Simulation summary

* BaSi$_6$ (space group Cmcm), neutral boron in an interstitial position (B$_\text{i}$), 28-atom host supercell, Si-rich regime: SOGGA (remark: doubtful: it includes the strain energy of another functional's geometry) formation energy E$_f$ 1.53 eV
* TiNb2Al9 (space group Fmmm), neutral Nb vacancy, 36-atom cell, from the pure elements: PBEsol formation energy E$_f$ 2.65 eV
* Cs$_2$Ga$_3$ (space group Fmmm), neutral fluorine in an interstitial position (F$_\text{i}$), 30-atom host supercell, Cs-rich regime: r2SCAN formation energy E$_f$ -4.28 eV
* Ga$_4$B$_3$P$_7$ (space group Cm), neutral phosphorus vacancy (VP) (site 2 of 7), 42-atom simulation cell, with respect to the elemental phases: PET-OMat-S (machine-learned potential) formation energy E$_f$ 2.81 eV
* SnGe$_4$Si (space group P1), neutral tin on the germanium site (SnGe) (site 3 of 8), 24-atom simulation cell, with respect to the elemental phases: PBEsol formation energy E$_f$ 0.12 eV
* GaAl$_6$P$_3$As$_4$ (space group Imm2), neutral aluminum vacancy (VAl) (site 1 of 6), 28-atom simulation cell, with respect to the elemental phases: LDA (remark: doubtful: it includes the strain energy of another functional's geometry) formation energy E$_f$ 4.20 eV
* MoVSe$_4$ (space group Pmma), neutral selenium vacancy (Vac$_\text{Se}$) (next to 1 Mo and 2 V), 24-atom simulation cell, with respect to the elemental phases: LDA (remark: doubtful: it includes the strain energy of another functional's geometry) formation energy E$_f$ 2.66 eV
* CaMgCu (space group Pbcm), neutral argon in an interstitial position (Ar$_\text{i}$), 24-atom simulation cell, with respect to the elemental phases: MS-PBEl (remark: doubtful: it includes the strain energy of another functional's geometry) formation energy E$_f$ 3.84 eV